First-principles data

PBEsol ΔSCF on r²SCAN+rVV10 geometries gives a Br atom (bonded to Hf, and to W of the surface; one of 2 alike) of intact adsorbed HfBr4 on clean W(110) surface (surface concentration Γ = 0.88 nm⁻²) (remark: its lab check passed, but had no case like this; at best metastable, as a reacted form is lower) a Br 3d5/2 core-level binding energy relative to EF (calibrated against one experimental peak) of 69.28 eV. RPBE//rev-vdW-DF2 gives the reaction Mo(C6H6)* → Mo(cyclo[CCHCHCHCHCH])* + H* on Si-terminated hexagonal MoSi2(10-11) (remark: this method puts whole depositions too far uphill) a ΔE_rxn (species adsorbed separately) of 0.45 eV. r²SCAN ΔSCF on r²SCAN+rVV10 geometries predicts that a C atom (in C5H13AlO; bonded to 3 H and Al; one of 2 alike) of reacted AlMe2(OiPr) (inserted into a surface Ge-Si bond) on (2×1)-reconstructed Si₀.₅Ge₀.₅(100) with each dimer atom capped by a single H (surface concentration Γ = 0.82 nm⁻²) (remark: its lab check passed, but had no case like this; one random arrangement of the alloy; other products may be lower) has a binding energy Eb of the carbon 1s level with respect to the vacuum level of the surface without adsorbates (calibrated to one measured line) of 287.97 eV. PBE0-D3(BJ)//ωB97X-D3(BJ) gives the gas-phase silylation Rh(hfac)(CO)2 + Si2H6 → Rh(SiH3)(CO)2 + SiH3OC(CF3)(CHC(CF3)(O)) (hfac: hexafluoroacetylacetonate) (remark: not checked against measurements) an enthalpy of the singlet transition state for step 1 of 2 relative to the separated reactants at 298 K of 65.3 kJ/mol. PBE0-D3(BJ) gives the gas-phase reaction Ti(NCO)4 → Ti(NCO)3 + NCO a r(Ti-N), leaving ligand, reactant geometry of 1.866 angstrom, a total Wiberg-Mayer bond order to the leaving ligand of 0.90, a relaxed force constant of the breaking bond of 346 N/m, a total Bader charge of the departing ligand in the reactant complex of -0.58 e and an electronic dissociation energy to unrelaxed fragments of 438 kJ/mol. r2SCAN meta-GGA gives an O atom (of a hydroxyl; neighbours In at 2.12 Å (which has 5 O), Zn at 2.24 Å (5 O), In at 2.28 Å (6 O); H at 1.009 Å; 1.01 Å from the defect) at interstitial H (charge +1; as a hydroxyl; nearest metals Zn at 2.5 Å, In at 2.7 Å, In at 2.7 Å, In at 2.7 Å and Zn at 2.9 Å) in amorphous In-Ga-Zn oxide (In:Ga:Zn = 2:1:3) (remark: such values missed their lab check; a learned potential made the glass; includes a lasting rearrangement of the glass; the sign means little, as η is near 1) a NQCC C_Q for ¹⁷O of -4.30 MHz and an electric field gradient asymmetry parameter of 0.85. ωB97M-V without VV10//ωB97X-D3(BJ) gives gaseous TeBr2 (name: tellurium dibromide) (remark: not checked against measurements) an isotropic static electronic polarizability of 12.7 Å³. rev-vdW-DF2//r²SCAN+rVV10 predicts that the etch step *IrO + *O → IrO2(g) (the Ir is an adatom, and takes O from the terrace) on Ir(111) with 8.8 O/nm² on the terrace (1.02 nm² supercell) (remark: not checked against measurements; a structure isn't fully relaxed; the open-shell product is less sure) has a ΔE_des of the gaseous product of 3.07 eV.